Computed values

1. Cs2ZrCl6 (P-3m1, no. 164): DFT (PBEsol) average electronic part of the relative permittivity 3.184, mean long-wavelength refractive index 1.784, linear birefringence (e-ray index minus o-ray index) -0.032
2. SrAl2Te4 (I422, no. 97), on the lattice of CaAl2Te4: DFT (PBEsol) computed bandgap 1.30 eV